Simulation summary

1. double perovskite strontium aluminum tantalate, temperature: 300: Boltzmann equation in r2SCAN mean lattice thermal conductivity at 300 K by the Boltzmann equation in r2SCAN 9.27 W/(m K), lattice thermal conductivity in r2SCAN at 300 K in the worst direction 9.30 W/(m K), ratio of the best direction's lattice thermal conductivity to the worst's at 300 K by the Boltzmann equation in r2SCAN 1.00, mean width of the phonons, as a share of their frequency, at 300 K by the Boltzmann equation in r2SCAN 1.88 %, share of the lattice thermal conductivity that is tunnelling between modes at 300 K by the Boltzmann equation in r2SCAN 7.51 %
2. NaLi2YP2 (sodium lithium yttrium phosphide) (P-3m1): HSE least vertical distance from the electrons' band to the next, near its edge, in HSE06, up to 5 eV 2.00 eV, limited density-of-states mass of the electrons in HSE06 1.26 mₑ
3. AlGa3TeSe3 (P3m1): r2SCAN+D4 formation energy -0.63 eV per atom
4. triclinic perovskite bismuth nickelate, element: O: harmonic phonons (r2SCAN+U, with PBEsol+U's Born charges) lowest optical phonon at Γ (negative if imaginary) by r2SCAN+U 73 cm⁻¹, highest phonon at Γ without the LO shift by r2SCAN+U 559 cm⁻¹, lowest phonon among the waves that double the cell (negative if imaginary) by r2SCAN+U 51 cm⁻¹, most imaginary phonon (negative, or 0 if there is none) by r2SCAN+U 0 cm⁻¹, top of the phonon spectrum by r2SCAN+U 582 cm⁻¹, mean phonon frequency by r2SCAN+U 306 cm⁻¹
5. LuIrSi3 (lutetium iridium silicide) (I4mm): r²SCAN magnetic moment 0.00 μB per atom
6. HgIn2Te4 (P212121): DD-r2SCANH with spin-orbit coupling excess of the least direct gap over the band gap by DD-r2SCANH 0.00 eV
7. Sc3La3Sb5Te (P3m1): r²SCAN volume 30.0 Å³ per atom
8. Rb2Sc(HPO3)2Cl (P-3m1): r²SCAN magnetic moment 0.00 μB per atom